Computed values

With DFT (r2SCAN), we obtain for CGaV3 [Pm-3m, cubic] a density of 6.184 g/cm³, a mean distance to the nearest neighbour of 2.154 Å, a lattice constant a of 3.979 Å and a mean distance from the V site to its 2 nearest neighbours of 1.989 Å. Calculations on FO4RbTe [P-1, triclinic] with DFT-PBEsol yield a density of 3.717 g/cm³, a mean distance to the nearest neighbour of 1.876 Å, a lattice constant a of 5.875 Å, a lattice constant b of 6.471 Å, a lattice constant c of 7.330 Å and a mean distance from the Te site to its 3 nearest neighbours of 1.857 Å. With DFT (r2SCAN), we obtain for NSc2Ti6 [Fm-3m, cubic] (+1.5% uniaxial strain along [001]) a density of 4.269 g/cm³, a mean distance to the nearest neighbour of 2.333 Å, a shortest distance from Ti to its first shell of neighbours of 2.140 Å, a longest distance from Ti to its first shell of neighbours of 2.177 Å and a mean transverse strain of -0.626 %. Calculations on AlLaNi [P-62m, hexagonal] with DFT (r2SCAN) yield a density of 6.207 g/cm³, a mean distance to the nearest neighbour of 2.771 Å, a lattice constant a of 7.117 Å, a lattice constant c of 4.109 Å and a mean distance from the Al site to its 12 nearest neighbours of 3.012 Å. Calculations on Pb2SnSiSb4 [I-4] with DFT (r2SCAN) yield a density of 7.675 g/cm³, a mean distance to the nearest neighbour of 2.927 Å, a lattice constant a of 8.357 Å, a lattice constant c of 6.496 Å and a mean distance from the Sb site to its 2 nearest neighbours of 2.921 Å. Calculations on BGaV4 [P4/mcc, tetragonal] with DFT (r2SCAN) yield a density of 6.469 g/cm³, a mean distance to the nearest neighbour of 2.260 Å, a lattice constant a of 5.575 Å, a lattice constant c of 4.697 Å and a mean distance from the V site to its 2 nearest neighbours of 2.243 Å. Calculations on Ga7N2P2Sb3 [R3m] with DFT (r2SCAN) yield a density of 5.308 g/cm³, a mean distance to the nearest neighbour of 2.272 Å, a lattice constant a of 3.892 Å, a lattice constant c of 67.50 Å and a mean distance from the Ga site to its first shell of neighbours of 2.407 Å. Calculations on PtMo2Te3Se3 [R3] with r2SCAN+rVV10 yield a density of 7.787 g/cm³, a mean distance to the nearest neighbour of 2.583 Å, a lattice constant a of 6.341 Å, a lattice constant c of 18.50 Å and a mean distance from the Mo site to its 6 nearest neighbours of 2.659 Å. Calculations on BaCdNaP [P4/nmm, tetragonal] with DFT-PBEsol yield a density of 4.557 g/cm³, a mean distance to the nearest neighbour of 3.199 Å, a lattice constant a of 5.309 Å, a lattice constant c of 7.854 Å and a mean distance from the P site to its 8 nearest neighbours of 3.120 Å. With DFT (r2SCAN), we obtain for ZrNi2 [Fd-3m] a density of 8.381 g/cm³, a mean distance to the nearest neighbour of 2.586 Å, a lattice constant a of 6.915 Å and a mean distance from the Ni site to its 6 nearest neighbours of 2.445 Å. Experiment gives it a = 6.915 Å (C15). With DFT (r2SCAN), we obtain for Ga3Hf5 [P4/mmm, tetragonal] a density of 11.90 g/cm³, a mean distance to the nearest neighbour of 2.880 Å, a lattice constant a of 3.390 Å, a lattice constant c of 13.37 Å and a mean distance from the Ga site to its first shell of neighbours of 2.957 Å. With r2SCAN+D3(BJ), we obtain for bismuth thiobromide [P3m1, trigonal] a density of 5.948 g/cm³, a mean distance to the nearest neighbour of 2.832 Å, a lattice constant a of 4.054 Å, a lattice constant c of 6.295 Å and a mean distance from the Br site to its 3 nearest neighbours of 3.049 Å. Measurements on BiSBr (Pnma) find a density of 6.83 g/cm³ (298 K, X-ray). With DFT (r2SCAN), we obtain for Nb6AlPb [Pm-3] a density of 8.980 g/cm³, a mean distance to the nearest neighbour of 2.628 Å, a lattice constant a of 5.270 Å and a mean distance from the Pb site to its 12 nearest neighbours of 2.972 Å. With hybrid DFT (HSE06), we obtain for Co2GaNb2P [I-42d, tetragonal] a density of 7.778 g/cm³, a mean distance to the nearest neighbour of 2.373 Å, a lattice constant a of 5.564 Å, a lattice constant c of 11.16 Å and a mean distance from the P site to its 4 nearest neighbours of 2.346 Å. Calculations on LaNiRuSn2 [P4/nmm, tetragonal] with DFT (r2SCAN) yield a density of 8.464 g/cm³, a mean distance to the nearest neighbour of 2.718 Å, a lattice constant a of 4.553 Å, a lattice constant c of 10.15 Å and a mean distance from the Ru site to its 4 nearest neighbours of 2.632 Å. With DFT (r2SCAN), we obtain for Cd4PbS3Te2 [Cm] a density of 5.472 g/cm³, a mean distance to the nearest neighbour of 2.654 Å, a lattice constant a of 15.05 Å, a lattice constant b of 4.353 Å, a lattice constant c of 10.86 Å and a β of the conventional cell of 120.7 °.